First-principles data

When an O atom (bonded to 1 In and 3 Zn; 3.20 Å from the defect) at an O vacancy (charge 0; the missing O was bonded to 3 In; nearest metals In at 1.8 Å, In at 1.9 Å, In at 2.3 Å, Zn at 3.1 Å and Zn at 3.2 Å) in amorphous In-Zn-O with In:Zn = 1:5 is calculated with LAK on r2SCAN geometries (remark: such values missed their lab check; a learned potential made the glass), the oxygen-17 quadrupolar coupling C_Q is 1.83 MHz.